formula, method, remark, "activation enthalpy at 298 K (from separated reactants, singlet path) [kJ/mol]"
the gas-phase silylation WH2Cp2 + Si2H6 → WH(SiH3)Cp2 + SiH4, PW6B95-D3(BJ)//ωB97X-D3(BJ), not checked against measurements; a lower saddle may exist, 165.6
gas-phase ligand-exchange reaction SiH2Cl2 + AlH3 → SiH3Cl + AlH2Cl, r2SCAN-D4//ωB97X-D3(BJ), not checked against measurements, -13.7